Calculated properties

r2SCAN run on NiRh3 in P4/mmm, #123 finished: states at the Fermi level = 1.21 per eV per atom
r2SCAN run on ZrMn6GaSn5 in P-6m2, #187 finished: volume = 18.1 Å³ per atom
r2SCAN run on Ge(PO4)F in Pnma, #62 finished: bulk modulus = 99 GPa
r2SCAN+rVV10 run on La4YBi5 in I4/m, #87 finished: elastic constant (C11) = 119 GPa, elastic constant (C12) = 29.0 GPa, elastic constant (C13) = 14.9 GPa, elastic constant (C33) = 133 GPa, elastic constant (C44) = 19.7 GPa, elastic constant (C66) = 33.8 GPa